We ran PBE on TeMoO6 in Pmm2 and found that its longest Te–X distance (X = first-shell neighbor) is 1.946 Å.
We ran LDA on an ultrathin sheet of HfSSe (-1.6% uniaxial strain along the shortest lattice vector) (remark: without LO-TO splitting) and found that its highest optical phonon frequency at Γ is 317 cm^-1.
When CsCuCl3 (phase not stated) is measured, the ordered moment is 0.58 μB (for Cu, 4.2 K, neutron diffraction). When high-temperature hexagonal cesium copper trichloride is calculated with LDA (remark: doubtful: the smearing may have much effect on the result), the density of states N(E) averaged over approximately EF ± 0.2 eV is 0.897 states/eV per atom, the spin polarization near the Fermi level is -85.29 % and the highest spin moment of any atom is 0.488 Bohr magnetons.
When Al2PAs in R3m is calculated with r2SCAN, the hole conductivity effective mass (directional harmonic mean) is 0.307 mₑ.